Crystal; Symmetry; System; Theory; Remark; net magnetic moment μ [μB/atom]
FePt5 (10-10) surface; P-62m; t_film = 16.5 Å; HSE03; -; 0.95
ZrCu2In; -; (110) film, about 9 Å thick, with Co for the outermost Cu; PBEsol; doubtful; 0.03
FeRh3Al2; P4/mmm; (101) surface, 5.6 Å film; HSE06; -; 0.76
Co2Pt; -; (110)-oriented film, approximately 7 Å thick, {100} in cubic notation, with nickel replacing the outermost cobalt; HSE06; doubtful: the cells may be in different spin or electronic states, so their differences needn't come from the stated change; 1.20
MnNi2; I41/amd; -; LDA; -; 1.34
VPtSe3Te; Pm; two-dimensional structure, 1 ML; LDA; -; 0.14
KMnCl3 (1 0 0) surface; P4/mbm; t_film = 10.3 Å; HSE03; not the ground state; 1.00
Cs2NiCl5 (1 0 0) surface; I4mm; t_film = 14.4 Å; HSE06; -; 0.12
Rh2Ni3; -; (0001)-oriented film, approximately 10 Å thick, {111} in cubic notation, with cobalt replacing the outermost nickel; HISS; -; 1.39
MnCo2Fe3; P-3m1; -; r2SCAN-L; -; 2.14
CrZrCN (11-20) surface; R3m; t_film = 6.3 Å; PBEsol; not the ground state; 0.22
VSn2S5Se; Cm; two-dimensional structure, 1 ML; MGGAC; -; 0.11
K2VBr6; -; (111)-oriented film, approximately 12 Å thick, indexed in the unit cell of the ordered structure; PBEsol; -; 0.11
Mn2AuN; R-3m; (11-20) surface, 7.2 Å film; HISS; -; 1.99
NiSeO3; Pnma; (100) surface, 8.8 Å film; HISS; not the ground state; 0.40
CrSeBr; P3m1; two-dimensional structure, 2 monolayers; rVV10+SOC; -; 1.00